First-principles data

According to N12, a (100)-oriented surface of Al1 Ca1 Pt2 Si1 (P4/nmm) (4.1 Å thick film) has a calculated band gap of 0.00 eV.

According to vdW-DF, a (110)-oriented surface of Au2 Ba1 (I41/amd) (4.7 Å thick film) has a work function of 2.22 eV.

According to HISS, a (010)-oriented surface of Co1 Fe1 Si1 (Pnma) (7.4 Å thick film) (remark: doubtful) has a work function of 4.51 eV.

At the PBEsol+DMFT level, the neutral Va_V defect in S4 Sn1 V1 (P21/c) (24 atoms per supercell) shows a largest lasting moment of a d shell in the paramagnet of 1.628 μB and a largest instantaneous moment of a d shell of 2.289 μB.

At the vdW-DF2 level, a (110)-oriented surface of Cr1 Mn1 V2 (Fm-3m) (8.1 Å thick film) shows a density of states within about 0.2 eV of the Fermi level of 1.063 states/eV per atom.

At the DD-r2SCANH level, the Cl_I defect (site 3 of 6) in ReI3 (rhenium triiodide) (P21/m) (1/18 substitution) shows a calculated widest gap near the Fermi level of 1.548 eV and a calculated gap between filled and empty levels of 1.548 eV.

At the DFT (LDA) level, Ca1 Ga1 In1 Mg5 (C2/c) shows a density of states within about 0.4 eV of the Fermi level of 0.340 states/eV per atom.

According to DFT (r2SCAN), Ge4 Ni1 (P4/nbm) (remark: doubtful) has a lowest optical phonon at the zone centre (negative if imaginary) of -38.29 cm⁻¹.

At the vdW-DF2 level, the neutral Vac_Rb defect (6-fold site) in Br6 Ca1 Rb4 (R-3c) (relative to the pure elements, supercell of 44 atoms) (remark: doubtful: it includes the strain energy of another functional's geometry) shows a formation energy of 4.55 eV.

At the HSE03 level, a (110)-oriented surface of Fe4 Mg1 Rh5 (P4/mmm) (8.4 Å thick film) (remark: doubtful: it includes the strain energy of another functional's geometry) shows a surface energy of 2.05 J/m2.

According to DFT-PBEsol, Nb3Mn2Co7 (C2/m) has a density of states within about 0.4 eV of the Fermi level of 1.274 states/eV per atom, a spin polarisation near the Fermi level of 1.09 % and a largest spin moment on one atom of 1.395 μB.

At the DFT (r2SCAN) level, a (100)-oriented surface of Hf4 N4 Ta1 (I4/m) (14.0 Å thick film) shows a mean distance to the nearest neighbour of 2.159 Å, a distance between the film's outermost nuclei of 13.35 Å and a shortest distance between two atoms of 2.067 Å.